DFT results

When the TiAuAl(11-20) surface (P-6m2) (10.9 Å thick film) is calculated with GGA-PBEsol, the work function Φ is 4.59 eV.
We ran HSE06 on the LaYGeSe(11-20) surface (R3m) (8.4 Å thick film) and found that its electron affinity χ is 3.42 eV.
When the V_Ti[0] defect in Ti2Ir2Sn (P4/mbm) (30 atoms/cell) is calculated with HSE06, the density of electronic states g(E) within roughly 0.4 eV on either side of the Fermi level is 0.408 states/eV per atom.
When the Cd_Na defect in Na2AgP (Cmcm) (1-in-16 replacement) is calculated with MS1 (remark: doubtful: it includes the strain energy of another functional's geometry), the substitution energy is 1.39 eV.
When Sb2S3 (P21/m) is calculated with r2SCAN+rVV10, the electron band mass is 0.31 m0.
We ran r²SCAN on Na3LiPtO4 (Cm) (remark: doubtful: a missing or small moment may come from starting with too little spin, or none) and found that its density of electronic states g(E) within roughly 0.4 eV on either side of the Fermi level is 0.729 states/eV per atom.
We ran HSE06 on the B_i[0] defect in Mg3Ni4P4 (C2/m) (33 atoms per supercell, pure elements as reference) (remark: doubtful: it includes the strain energy of another functional's geometry) and found that its formation enthalpy is 1.62 eV.
We ran r²SCAN on the (001) surface of TiNi2Cu (Pmmn) (8.7 Å film) and found that its γ_surf is 2.20 J/m^2.
We ran r²SCAN on a thin film exposing the (100) face of CaFe2SiP (≈8 Å thick, Ca → Y substitution at the outermost Ca sites) (remark: doubtful: this method may have relaxed the cell to another structure than the given one) and found that its magnetization M is 0.93 Bohr magnetons per atom.
We ran optB86b-vdW on the SrMg2Cu2Sn2(10-11) surface (R-3m) (11.5 Å thick film) and found that its work function Φ is 4.23 eV.
When the Hf4SnC2Se(11-20) surface (P-6m2) (8.4 Å thick film) is calculated with r2SCAN+SOC, the density of electronic states g(E) within roughly 0.2 eV on either side of the Fermi level is 0.415 states/eV per atom.
We ran MEAM (force field) on Fe4Co4Ni5 (I4/m) and found that its C44 is 97.62 GPa, its polycrystalline Poisson's ratio ν (Hill average) is 0.321, its longitudinal acoustic velocity (polycrystalline average) is 5.895 km s⁻¹, its transverse elastic wave velocity in the polycrystal is 3.025 km s⁻¹ and its Debye temperature from elastic constants is 449.3 K.
When TaPd2Cu (P4/mmm) is calculated with HSE06 (remark: doubtful: it includes the strain energy of another functional's geometry), the ΔH_f is -0.34 eV atom⁻¹.
We ran MACE-MPA-0 (machine-learned potential) on Cr2Co (I4/mmm) and found that its K_0 is 183 GPa.
We ran HSE06 on the V_Al[0] defect in ordered Sc0.25Ga0.5Al0.25N (Amm2) (32 atoms/cell) (remark: doubtful: the moment doesn't fit the electron count, so bands are partly filled on this k-mesh) and found that its calculated widest gap in the density of states around E_F is 1.348 eV, its calculated gap between the highest occupied and lowest unoccupied levels is 0.000 eV, its total spin moment per cell is 2 μ_B and its maximum local spin moment is 0.678 μ_B.
We ran r2SCAN+rVV10 on the YNiCuSi2(100) surface (I-4m2) (9.8 Å thick film) and found that its density of electronic states g(E) within roughly 0.2 eV on either side of the Fermi level is 0.549 states/eV per atom.